Calculated properties

PtAl2 in Fm-3m, N trapped at a vacancy of Al, N next to 4 Al, one Pt atom moved from its own site to a site of Al by r2SCAN meta-GGA => vibrational energy ħω of N in the fixed host (lowest of three modes) 52 meV, vibrational energy ħω of N in the fixed host (middle of three modes) 52 meV, vibrational energy ħω of N in the fixed host (highest of three modes) 61 meV
nickel in Fm-3m, interstitial N (N(i)) diffusion, FM state, at the energy maximum along the 3D migration path, N 4-fold coordinated to Ni by RPBE => vibrational energy ħω of N in the fixed host (lower of two modes across the path) 85 meV, vibrational energy ħω of N in the fixed host (higher of two modes across the path) 85 meV
tungsten in Im-3m, interstitial N (N(i)) diffusion, at the highest-energy saddle point for 3D diffusion, N coordinated by 4 W by r2SCAN meta-GGA => vibrational energy ħω of N in the fixed host (lower of two modes across the path) 87 meV, vibrational energy ħω of N in the fixed host (higher of two modes across the path) 87 meV
cobalt in Fm-3m, N at an interstitial site, ferromagnetic phase, N at its ground-state site, 6 Co in its first shell by RPBE => vibrational energy ħω of N in the fixed host (lowest of three modes) 64 meV, vibrational energy ħω of N in the fixed host (middle of three modes) 64 meV, vibrational energy ħω of N in the fixed host (highest of three modes) 64 meV